First-principles data

Task: estimate the r²SCAN+rVV10 result for YSc2Cu (Cmcm).
Answer: cell volume per atom 22.9 Å3/atom

Task: estimate the HISS result for the (1 0 0) tetragonal BaAg4Sb2 surface (P42/mnm) (4.2 Å film).
Answer: calculated electronic band gap 0.00 eV

Task: estimate the r2SCAN meta-GGA result for a neutral native fluorine interstitial (F_i) in cubic Rb2LiCdF6 (Fm-3m) (40-atom cell, from the pure elements).
Answer: ΔEf 0.65 eV

Q: What does vdW-DF3-opt1 give for orthorhombic Mg3ZnGa4 (Immm)?
A: The density of states within about 0.2 eV of the Fermi energy is 0.357 states/eV per atom.

Task: estimate the HISS result for orthorhombic Sr3Pd4Sb4 (Immm).
Answer: density of states within about 0.4 eV of the Fermi energy 0.370 states/eV per atom

Task: estimate the PET-MAD-S 1.6 (machine-learned potential) result for a sheet of VSiTe (P4/nmm) (1 layer) (remark: doubtful: it includes the strain energy of another functional's geometry).
Answer: formation enthalpy -0.38 eV atom⁻¹

Task: estimate the mBEEF result for a gold dopant on a manganese site (Au_Mn) in L10 MnAl (1 in 16) (remark: doubtful).
Answer: total spin magnetic moment of the cell 41.11 μB

Task: estimate the DFT (PBEsol) result for monoclinic NbW3Co4Ge4 (Pm).
Answer: cell volume per atom 13.2 Å3/atom

Task: estimate the PET-OMAD-S (machine-learned potential) result for the (0 0 1) tetragonal BaRh4Sn6 surface (I-42m) (9.6 Å film).
Answer: surface energy 0.93 J/m2

Q: What does r²SCAN+SOC give for the (110) surface of Mg5ZnGa4 (P4/mmm) (7.0 Å film) (remark: doubtful)?
A: The density of states within about 0.2 eV of the Fermi energy is 0.348 states/eV per atom.

Task: estimate the HSE06 hybrid DFT result for the (0 1 0) monoclinic PtSn2 surface (P21/c) (9.9 Å film) (remark: doubtful).
Answer: density of states within about 0.2 eV of the Fermi energy 0.387 states/eV per atom

Q: What does r²SCAN+rVV10 give for a sulfur dopant on an antimony site (S_Sb) (7-fold site) in monoclinic Ba5Sb4 (P21/c) (1 in 16)?
A: The total spin magnetic moment of the cell is 1 μB.

Task: estimate the vdW-DF-C09 result for the (1 1 0) orthorhombic Ba4P2O surface (Cmce) (6.5 Å film) (remark: doubtful: it includes the strain energy of another functional's geometry).
Answer: surface energy 0.76 J/m2

Q: What does DFT-LDA give for a vanadium dopant on a niobium site (site 1 of 2) in monoclinic NbWS4 (Cm) (1 in 6) (remark: doubtful: it includes the strain energy of another functional's geometry)?
A: The ΔE_sub is 0.61 eV.

Task: estimate the r2SCAN meta-GGA result for the (1 1 0) orthorhombic Cu2CdSiS2Se2 surface (Fmm2) (11.1 Å film).
Answer: surface energy 0.64 J/m2

Q: What does r2SCAN meta-GGA give for cubic HfZr3Mn4Rh4Ge4 (P-43m)?
A: The cell volume per atom is 14.6 Å3/atom.